Computed values

We ran r2SCAN meta-GGA on the (001) surface plane of MgZn<sub>3</sub>S<sub>4</sub> (space group I-42m) (terminated by a half layer of Zn, with 2 S beneath) and found that its outward relaxation of surface Zn atoms relative to the slab center is -1.06 angstrom.
When the (111) surface plane of Ga<sub>4</sub>As<sub>3</sub>N (space group P-43m) (terminated by a half layer of Ga, with 3 Ga beneath) is calculated with r2SCAN meta-GGA, the workfunction is 3.93 eV.
When the (100) surface plane of Sr<sub>3</sub>AlN<sub>3</sub> (space group P2<sub>1</sub>/c) (terminated by 2 Sr, with N beneath) is calculated with r2SCAN meta-GGA (remark: The ionisation energy lies outside the usual range, so it may be wrong), the E<sub>CBM</sub> − E<sub>SS</sub> (lowest unoccupied surface state) is 1.99 eV and the direction-averaged surface stress (tensile positive) is 0.9 N/m.
When the (131) surface plane of La<sub>5</sub>YP<sub>6</sub> (space group C2/m) (La<sub>5</sub>YP<sub>6</sub>-terminated, with La<sub>5</sub>YP<sub>6</sub> beneath) is calculated with r2SCAN+rVV10, the outward relaxation of surface P atoms relative to the slab center is -0.04 angstrom, the outward relaxation of surface La atoms relative to the slab center is -0.05 angstrom and the outward relaxation of surface Y atoms relative to the slab center is -0.22 angstrom.
Experimentally, AgGaS2 (I-42d) has a density of 4.7 g/cm³. When chalcopyrite AgGaS<sub>2</sub> (space group I-42d) is calculated with r2SCAN meta-GGA, the distance to the convex hull is 0.0 meV atom⁻¹, the atomisation energy per atom is 3.54 eV atom⁻¹ and the calculated density is 4.66 g/cc.
We ran r2SCAN meta-GGA on Zr2Ti (space group P-62m) and found that its net magnetization is 0.00 μB/atom.
When a self-trapped hole in CuBS2 (space group I-42d) is calculated with r2SCAN meta-GGA (remark: no self-trapped carrier was found), the self-trapping energy E<sub>ST</sub> is 0.00 eV.
We ran r2SCAN+rVV10 on a neutral V<sub>Nb</sub> center in Cs<sub>2</sub>LiNbS<sub>4</sub> (space group P-1) (Nb-rich growth conditions) (remark: ends as S on Nb's site beside a vacancy of S) and found that its formation energy before relaxation is 10.86 eV and its change in total magnetization is 1 μ_B.
When Ca on Al's site next to Li on Al's site in wurtzite AlN (space group P63mc) is calculated with PBE0 (remark: the host may rearrange around Ca_Al–Li_Al(+1)), the binding energy of the complex (isolated defects minus complex) for (Ca<sub>Al</sub>-Li<sub>Al</sub>)[+1] formed from Ca<sub>Al</sub>[0] + Li<sub>Al</sub>[+1] is 1.30 eV.
We ran HSE06 hybrid DFT on F on S's site in Zn5Se4S (space group R3m) and found that its (-1/+1) defect level above the top of the valence band is 2.08 eV and its (-1/+1) defect level below the bottom of the conduction band is 0.38 eV.
When the (010) surface plane of Ba<sub>3</sub>Ti<sub>2</sub>O<sub>7</sub> (space group Fmm2) (BaO-terminated, with TiO<sub>2</sub> beneath) is calculated with r2SCAN meta-GGA, the direction-averaged surface stress (tensile positive) is 1.3 N/m.
When a V<sub>O</sub> center in Dy(IO<sub>3</sub>)<sub>3</sub> (space group P2<sub>1</sub>/c) (Wyckoff 4e, x = 0.22, y = 0.21, z = 0.82, equilibrated with the competing phases the compound would decompose into) is calculated with r2SCAN with HSE06 band edges (remark: further charges may be stable), the defect formation energy with E<sub>F</sub> halfway between the VBM and CBM is 1.71 eV.